Calculated properties

When the etch step *Ga + *OH + HF(g) + NH3(g) → *Ga-F + H2O(g) + NH3(g) (HF turning OH into H2O, with NH3 as the proton's relay, with its F going to Ga) on amorphous InGaZnO4 surface with 6.9 OH nm⁻² (1.16 nm² cell) is calculated with r²SCAN+rVV10 (remark: one patch of a glass that a learned potential made; the saddle covers only a later part of the step; the surface is metastable, as it has a lower form), the q_Bader(O, reacting atom) at the TS is -1.29 e, the q_Bader(Ga, reacting atom) at the TS is 1.98 e, the q_Bader(F, reacting atom) at the TS is -0.80 e and the q_Bader(N, reacting atom) at the TS is -1.14 e.
We ran HSE06+rVV10 on r²SCAN+rVV10 geometries on lone cobalt adatom on suspended monolayer 1H-WS2 with one W vacancy and its entire first S coordination shell of six atoms also vacant (remark: the same calculation in r2SCAN+rVV10 missed its lab check; the empty opening is metastable) and found that its binding energy at the global-minimum site with respect to the free atom, positive if bound is 5.33 eV and its energy at the global minimum site vs. adatom on the pristine sheet is -4.19 eV.
We ran B2GP-PLYP-D3(BJ)//ωB97X-D3(BJ) on the gas-phase dissociative electron attachment e⁻ + AlMe(SiMe3) → AlMe + SiMe3⁻ (remark: not checked against measurements) and found that its 0 K thermochemical limit for the reaction is 0.66 eV.
We ran PBE0-D3(BJ)//ωB97X-D3(BJ) on dissociative electron attachment to gas-phase SnH2(NH2)2 producing SnH2(NH2)⁻ and NH2 (remark: not checked against measurements) and found that its 0 K thermochemical limit for the reaction is 1.30 eV.
We ran PBE0-D3(BJ) on gaseous Si(OMe)3(acac) (acac: acetylacetonato) and found that its dipole moment μ is 4.90 D, its E_HOMO is -7.01 eV, its calculated ε_LUMO − ε_HOMO is 5.18 eV, its ZPVE is 640.0 kJ/mol, its S⦵(298 K) is 562 J/(mol K) and its strongest IR band position (harmonic) is 1596 cm⁻¹.
When a regular O atom near the interface of amorphous SiO2 on amorphous InGaZnO4 (4.3 Å into the amorphous InGaZnO4 from interface 2, total charge +1, reaction: O-H → H on another O, sought towards the channel's middle) is calculated with r2SCAN meta-GGA (remark: one path at one site in one model; the products have a lower arrangement; only H's modes are counted; not checked against measurements), the zero-point energy correction to the forward activation energy, with hydrogen is -0.138 eV, the ZPE correction to Ea,fwd with D in place of H is -0.098 eV, the ZPE correction to the reverse activation energy (H) is -0.131 eV, the zero-point energy correction to the reverse barrier for deuterium is -0.092 eV, the reaction ZPE change, products minus reactants, with ¹H is -0.008 eV and the ZPE(final state) − ZPE(initial state), D isotope is -0.005 eV.
When the reaction 1/2 F2(g) → F(surface) on initially bare Si0.5Ge0.5(100), with buckled dimers (p(2×2)), after adsorbing 4.9 F per nm² (1.23 nm² cell) is calculated with rev-vdW-DF2//r²SCAN+rVV10 (remark: r2SCAN+rVV10 missed its lab check on metals; a rebuilt layer, which a real surface needn't reach; one random arrangement of the alloy), the integral reaction energy at this coverage, averaged from zero coverage is -4.26 eV and the mean ΔE_rxn from 3.3 nm⁻² up to this coverage is -4.01 eV.
When the gas-phase reaction Pb(NEt2)4 → Pb(NHEt)(NEt2)3 + C2H4 is calculated with transition-state theory on ωB97M-V//PBE0-D3(BJ) (remark: not checked against measurements), the log10 k∞ (s⁻¹) at 200 °C is -14.1, the log10 k∞ (s⁻¹) at 300 °C is -9.3 and the log10 k∞ (s⁻¹) at 400 °C is -5.9.